Simulation summary

Crystal, Space group, System, Method, Remark, Formation energy E_f [eV]
Hf3Zr3Nb2N8, C2/m, "neutral N vacancy (site 3 of 4), 48-atom cell, from the pure elements", MACE-MPA-0 (machine-learned potential), -, 2.98
Ti3Pt3Ge2Si, Imm2, "neutral platinum antisite on the germanium site, relative to the pure elements, supercell of 36 atoms", TM, doubtful: it includes the strain energy of another functional's geometry, 2.54